r2SCAN gives P on Si's site near Si on Ti's site in TiSi2 (titanium disilicide) (Fddd) (with a the shortest axis and c the longest) (remark: not checked against measurements) a formation energy relative to that of off-center P on Ti's site of -0.42 eV.